Calculated properties

With optB88-vdW//r²SCAN+rVV10, we obtain for the reaction Ru(dmbd)(CO)3 → Ru(dmbd)(CO)2* + CO (Ru(dmbd)(CO)3 = tricarbonyl(2,3-dimethylbutadiene)ruthenium) on amorphous HfO2 with 6.7 OH/nm² (1.19 nm² cell) (remark: not checked against measurements; one patch of a glass that a learned potential made) a net reaction energy with reactants and products at infinite separation and the surface annealed of 0.25 eV. Calculations on the reaction [C6H5N]H* + Cu(hfac)2 → [C6H5N]Cu(hfac)* + Hhfac (Cu(hfac)2 = bis(hexafluoroacetylacetonato)copper) at a full inhibitor layer of aniline (bound by aniline → C6H6N* + ½ H2; 5.4 per nm²) on bare (111) face of copper (1.48 nm² cell, gas at 10 Pa) with transition-state theory on optB88-vdW//r²SCAN+rVV10 (remark: not checked against measurements; a lower path may exist; from a constrained structure, not a true saddle; with estimated vibrations) yield a log10 of the reactive sticking coefficient at 250 °C of -52.8. With transition-state theory on rev-vdW-DF2//r²SCAN+rVV10, we obtain for the reaction [C7H5O2]* + MoCl5 → Cl* + [C7H5O2]MoCl4* at a full inhibitor layer of benzoic acid (bound by PhCOOH + OH* → C7H5O2* + H2O; 4.5 per nm²), less one molecule per cell, on amorphous Al2O3 with 7.2 OH/nm² (1.11 nm² cell, gas at 10 Pa) (remark: not checked against measurements; a chelated product may be lower; a product has no bond to the surface, and might desorb; from a constrained structure, not a true saddle; one patch of a glass that a learned potential made; other bonds change too; the product can fall back, so it assumes a further step that takes 1 s; the slab has a lower form; with estimated vibrations) a log₁₀ of the net reaction rate per surface site (s⁻¹) at 250 °C, side reactions ignored of -16.9, a log₁₀ of the net reaction rate per surface site (s⁻¹) at 400 °C, side reactions ignored of -16.2 and a log₁₀ of the net reaction rate per surface site (s⁻¹) at 550 °C, side reactions ignored of -15.7. Calculations on the reaction Ni(dmap)2 → C10H23N2NiO2* + H* (by C-H scission; Ni(dmap)2 = bis(1-dimethylamino-2-propoxo)nickel) on bare Ru(0001) (1.57 nm² cell) with RPBE//r²SCAN+rVV10 (remark: r2SCAN+rVV10 missed its lab check on barriers; the adsorbed molecule has a nearly broken bond) yield an activation energy E_a referenced to the adsorbed state of 0.63 eV. With transition-state theory on rev-vdW-DF2//r²SCAN+rVV10, we obtain for the reaction [C4H7O]* + Mo(cht)(CO)3 → [C4H7O]Mo(cht)(CO)2* + CO (Mo(cht)(CO)3 = tricarbonyl(cycloheptatriene)molybdenum) at a full inhibitor layer of butanal (bound by butanal → C4H7O* + ½ H2; 4.0 per nm²) on bare (110) face of tungsten (1.48 nm² cell, gas at 10 Pa) (remark: not checked against measurements; a spectator ligand has slipped on or left its metal; an unconfirmed saddle; the separated products may be too high; the top may be a constrained point on the way into the layer; with estimated vibrations) a log₁₀ of the net reaction rate per surface site (s⁻¹) at 150 °C, side reactions ignored of -26.8, a log₁₀ of the net reaction rate per surface site (s⁻¹) at 250 °C, side reactions ignored of -22.6 and a log₁₀ of the net reaction rate per surface site (s⁻¹) at 350 °C, side reactions ignored of -19.7. With optB88-vdW//r²SCAN+rVV10, we obtain for the reaction MoO2(acac)* + H2 → MoHO(OH)(acac)* on amorphous MoO3 with 4.1 OH per nm² (a model of molybdenum's native oxide), carrying the product of O-H* + MoO2(acac)2 → O-MoO2(acac)* + Hacac (1.46 nm² cell) (remark: not checked against measurements; one patch of a glass that a learned potential made; the precursor's own reaction is doubtful) an E_TS − E(separated reactants) of 1.76 eV and a reaction energy from the separated reactants to the adsorbed products of 0.69 eV. Calculations on the reaction Si-H* + MoF6 → Si-F* + MoHF5 on 2×1 reconstruction of the Si0.5Ge0.5 (100) surface terminated with one hydrogen per dimerized atom (1.22 nm² cell) with HSE06-D3(BJ)//r²SCAN+rVV10 (remark: r2SCAN+rVV10 missed its lab check on barriers; one random arrangement of the alloy; the path was followed in a higher electronic state) yield an E_TS − E(separated reactants) of 0.31 eV. With transition-state theory on ωB97M-V//r²SCAN+rVV10 (no better than guessing on published processes), we obtain for the initial uptake of bis(2,4-dimethylpentadienyl)ruthenium with no inhibitor on a-Si3N4 (4.3 NH2/nm², 4.3 NH/nm²) vs. a-SiO2 (4.1 OH/nm²) (precursor at 10 Pa) (remark: r2SCAN+rVV10 missed its lab check on sticking probabilities; first steps on ideal surfaces, not a film's selectivity; one patch of a glass that a learned potential made; the limits are for a further step that takes 1 s or no time; the slab has a lower form; this approach missed its lab check on selectivity; uptake on Si3N4 may be too high; uptake on SiO2 is rough) a lower-bound log₁₀ uptake-rate ratio, Si3N4/SiO2, at 150 °C of -13.0 and an upper-bound log10 uptake-rate ratio Si3N4/SiO2 at 150 °C of -4.0. With r²SCAN+rVV10, we obtain for the reaction Ru(PhEt)(Et-chd) → C16H21Ru* + H* (by C-H scission, and then H2O leaves to the gas, taking the surface's OH with it; Ru(PhEt)(Et-chd) = (1-ethyl-1,4-cyclohexadiene)(ethylbenzene)ruthenium) on wurtzite-type CoO(0001) surface with a bridging OH coverage of 5.7 nm⁻² (model of the native oxide of Co) (1.40 nm² cell) (remark: this method missed its lab check on barriers; a lower path may exist; crowded by its periodic images) an activation energy E_a referenced to the adsorbed state of 1.29 eV. Calculations on the reaction Ru(EtCp)2 → Ru(EtCp)* + EtCp* (Ru(EtCp)2 = bis(ethylcyclopentadienyl)ruthenium) at a full inhibitor layer of butanethiol (bound by BuSH + OH* → C4H9S* + H2O; 5.5 per nm²) on wurtzite ZnO(0001) surface hydroxylated with 5.6 OH/nm² at bridging sites (1.44 nm² cell, gas at 10 Pa) with transition-state theory on r²SCAN+rVV10 (remark: not checked against measurements; from a constrained structure, not a true saddle; the polar slab has an unscreened field; with estimated vibrations) yield a log10 of the first-order pre-exponential factor for reaction of the adsorbed species in s⁻¹ at 250 °C of 13.6 and a log10 of the rate constant from the adsorbed state in s⁻¹ at 250 °C of -81.9. Calculations on the reaction O-H* + Ru(EtCp)2 → O-Ru(EtCp)* + EtCpH (Ru(EtCp)2 = bis(ethylcyclopentadienyl)ruthenium) at a full inhibitor layer of aniline (bound by aniline + OH* → C6H6N* + H2O; 3.3 per nm²), less one molecule per cell, on OH-terminated hexagonal La2O3(0001) at a coverage of 10.0 OH nm⁻² (1.20 nm² cell) with ωB97M-V//r²SCAN+rVV10 (remark: not checked against measurements; other bonds change too; the slab has a lower form; the surface has many forms, and lower ones may exist) yield a reaction energy from the separated reactants to the adsorbed products of 1.68 eV and a reaction energy including product desorption, relative to the separated reactants of 1.96 eV. Calculations on tetrakis(dimethylamido)hafnium adsorbed on a full inhibitor layer of aniline (bound by aniline → aniline*; 1.3 per nm²) on bare Ir(111) (1.59 nm² cell, gas at 10 Pa) with transition-state theory on r²SCAN+rVV10 (remark: not checked against measurements; with estimated vibrations) yield a log10 of the equilibrium fractional coverage of the molecular (non-dissociated) precursor state at 250 °C, ignoring its reactions of -3.0. With HSE06-D3(BJ)//r²SCAN+rVV10, we obtain for MoCl5 adsorbed on a full inhibitor layer of phenol (bound by phenol + OH* → C6H5O* + H2O; 4.1 per nm²), less one molecule per cell, on amorphous SiO2 with 4.1 OH per nm² (1.45 nm² cell) (remark: not checked against measurements; one patch of a glass that a learned potential made; the slab has a lower form) a molecular adsorption energy, E(surface + molecule) − E(surface) − E(molecule) of -0.81 eV. With rev-vdW-DF2//r²SCAN+rVV10, we obtain for the reaction Hf(NMe2)4 → C8H23HfN4* + H* (by C-H scission; Hf(NMe2)4 = tetrakis(dimethylamido)hafnium) at a full inhibitor layer of acetic acid (bound by AcOH → C2H3O2* + ½ H2; 7.2 per nm²) on bare (111) face of platinum (1.67 nm² cell) (remark: not checked against measurements; a product has no bond to the surface, and might desorb; includes a rearrangement of the surface; the inhibitors move aside, over an unknown barrier) a reaction energy from the separated reactants to the adsorbed products of -1.02 eV. With transition-state theory on rev-vdW-DF2//r²SCAN+rVV10, we obtain for the reaction Mo(C6H6)(C6H5)* + H2 → Mo(C6H5)(H2)* + C6H6 (with the co-reactant's H-H bond parted) on Cu2O(100) with 5.6 bridging OH per nm² (a model of copper's native oxide), carrying the product of Mo(C6H6)2 → C12H11Mo* + H* (by C-H scission) (1.43 nm² cell, gas at 10 Pa) (remark: not checked against measurements; a higher saddle may lie on the way; a lower path may exist; an approximate top, which may be no true saddle; an unconfirmed saddle; the precursor's own reaction is doubtful; with estimated vibrations) a k_B T² d ln k/dT for the reaction from the adsorbed state at 250 °C of 1.45 eV, a log10 of the rate constant from the adsorbed state in s⁻¹ at 250 °C of -1.8 and a log10 of the reactive sticking coefficient at 250 °C of -14.9. With rev-vdW-DF2//r²SCAN+rVV10, we obtain for MoCl5 adsorbed on a full inhibitor layer of (dimethylamino)trimethylsilane (bound by SiMe3(NMe2) → SiC5H14N* + ½ H2; 1.9 per nm²) on bare cubic TaN(100), distorted (1.54 nm² cell) (remark: not checked against measurements; its electronic state is in doubt; the ideal slab's distortion is peculiar to this cell) a molecular adsorption energy, E(surface + molecule) − E(surface) − E(molecule) of -5.87 eV. With transition-state theory on optB88-vdW//r²SCAN+rVV10, we obtain for tetrakis(dimethylamido)hafnium adsorbed on a full inhibitor layer of benzoic acid (bound by PhCOOH + NH2* → C7H5O2* + NH3; 4.3 per nm²), less one molecule per cell, on a-Si3N4 with 4.3 NH2/nm² and 4.3 NH/nm² (1.16 nm² cell) (remark: not checked against measurements; one patch of a glass that a learned potential made; the slab has a lower form; with estimated vibrations) a 150 °C rate constant for desorption as the intact molecule, as log10(k/s⁻¹) of 8.4, a 250 °C rate constant for desorption as the intact molecule, as log10(k/s⁻¹) of 10.5 and a 350 °C rate constant for desorption as the intact molecule, as log10(k/s⁻¹) of 11.9. With transition-state theory on rev-vdW-DF2//r²SCAN+rVV10, we obtain for the reaction C7H5O2* → C7H5O* + O* at a full inhibitor layer of benzoic acid (bound by PhCOOH → C7H5O2* + ½ H2; 5.6 per nm²) on bare TiN(100) slab (1.78 nm² cell) (remark: r2SCAN+rVV10 missed its lab check on layers' densities and losses; the products may lie far above their lowest places; with estimated vibrations) a lg(k_rev/s⁻¹), T = 250 °C of 10.0. Calculations on the reaction O-H* + Mo(cht)(CO)3 → O-Mo(CO)3(cht·H)* (Mo(cht)(CO)3 = tricarbonyl(cycloheptatriene)molybdenum) on hydroxylated monoclinic ZrO2(-111), with 4.5 bridging OH per nm² (1.33 nm² cell, gas at 10 Pa) with transition-state theory on optB88-vdW//r²SCAN+rVV10 (remark: r2SCAN+rVV10 missed its lab check on sticking probabilities; a lower, reacted state exists; includes a rearrangement of the surface; the product can fall back, so it assumes a further step that takes 1 s) yield a log₁₀ of the net reaction rate per surface site (s⁻¹) at 150 °C, side reactions ignored of -6.0, a log₁₀ of the net reaction rate per surface site (s⁻¹) at 250 °C, side reactions ignored of -7.7, a log₁₀ of the net reaction rate per surface site (s⁻¹) at 350 °C, side reactions ignored of -8.8 and a log₁₀ of the net reaction rate per surface site (s⁻¹) at 450 °C, side reactions ignored of -9.6. Calculations on HfCl4 adsorbed on a full inhibitor layer of 3-hexyne (bound by hexyne + H* → C6H11*; 2.7 per nm²) on model native oxide of W: a-WO3, 4.1 OH nm⁻² (1.46 nm² cell, gas at 10 Pa) with transition-state theory on rev-vdW-DF2//r²SCAN+rVV10 (remark: not checked against measurements; one patch of a glass that a learned potential made; with estimated vibrations) yield a log10 of the equilibrium fractional coverage of the molecular (non-dissociated) precursor state at 250 °C, ignoring its reactions of -10.4. Calculations on the reaction [C4H9S]* + MoO2Cl2 → Cl* + [C4H9S]MoO2Cl at a full inhibitor layer of butanethiol (bound by BuSH → C4H9S* + ½ H2; 5.0 per nm²), less one molecule per cell, on (2×1)-O/Mo(110) with 1/2 ML of O at 3-fold sites (1.82 nm² cell, gas at 10 Pa) with transition-state theory on r²SCAN+rVV10 (remark: not checked against measurements; the reference layer relaxed to a lower form; the separated products may be too high; with estimated vibrations) yield an E_a for desorption of the gaseous product (Arrhenius, 400 °C) of 1.66 eV, a log10 of the pre-exponential of the product desorption step in s⁻¹ at 400 °C of 19.5 and a 400 °C desorption rate constant of the gaseous product, as log10(k/s⁻¹) of 7.1. With transition-state theory on optB88-vdW//r²SCAN+rVV10, we obtain for dimethylbis(methylcyclopentadienyl)hafnium adsorbed on bare (0001) face of cobalt (1.47 nm² cell, gas at 10 Pa) (remark: not checked against measurements) a log10 of the equilibrium fractional coverage of the molecular (non-dissociated) precursor state at 250 °C, ignoring its reactions of -5.6. With r²SCAN+rVV10, we obtain for the reaction Ru(EtCp)2 → C14H17Ru* + H* (by C-H scission, with the H going to the surface's N; Ru(EtCp)2 = bis(ethylcyclopentadienyl)ruthenium) on bare W2N(001) with the tetragonal β-Mo2N structure (1.46 nm² cell) (remark: this method missed its lab check on barriers; crowded by its periodic images; the adsorbed molecule has a nearly broken bond; the slab has a lower form) an activation energy E_a referenced to the adsorbed state of 1.82 eV. With r²SCAN+rVV10, we obtain for tricarbonyl(2,3-dimethylbutadiene)ruthenium adsorbed on bare NiAl(110) (0.92 nm² cell) (remark: the adsorbed molecule has a nearly broken bond) a minimum interatomic distance between C of the adsorbed molecule and Ni of the substrate surface of 1.78 Å, a minimum interatomic distance between O of the adsorbed molecule and Al of the substrate surface of 2.02 Å, a minimum interatomic distance between C of the adsorbed molecule and Al of the substrate surface of 2.31 Å, a percentage elongation of the most stretched Ru-C bond of the adsorbate of 23 % and a total Bader charge of the adsorbed molecule of -1.21 e. With optB88-vdW//r²SCAN+rVV10, we obtain for the reaction Ru(acac)2(CO)2 → RuC12H14O6* (in which its C bonds to the surface's O; Ru(acac)2(CO)2 = bis(acetylacetonato)dicarbonylruthenium) on amorphous TiO2 with 4.1 OH/nm² (1.46 nm² cell) (remark: not checked against measurements; one patch of a glass that a learned potential made) a reaction energy from the separated reactants to the adsorbed products of -0.64 eV. Calculations on the reaction MoO2Cl2 → MoOCl2* + O* at a full inhibitor layer of (dimethylamino)trimethylsilane (bound by SiMe3(NMe2) → SiC5H14N* + ½ H2; 0.9 per nm²) on bare NiSi(010) surface, indexed in Pnma with b as the shortest axis (1.13 nm² cell) with r²SCAN+rVV10 (remark: not checked against measurements; from a constrained structure, not a true saddle; the slab has a lower form) yield an E_TS − E(separated reactants) of -2.92 eV and an E_TS(inhibited) − E_TS(uninhibited), each at its best site of -0.46 eV. With transition-state theory on optB88-vdW//r²SCAN+rVV10, we obtain for the reaction MoF6 → MoF5* + F* on bare (111) face of rhodium (0.99 nm² cell, gas at 10 Pa) (remark: r2SCAN+rVV10 missed its lab check on sticking probabilities; its electronic state is in doubt; r2SCAN+rVV10's magnetism here may be an artefact) a k_B T² d ln k/dT for the reaction from the adsorbed state at 250 °C of 0.47 eV, a log10 of the rate constant from the adsorbed state in s⁻¹ at 250 °C of 7.2, a lg(k_rev/s⁻¹), T = 250 °C of 11.2 and a log₁₀ of the forward reaction rate per surface site (s⁻¹) at 250 °C, back reaction ignored of 4.2.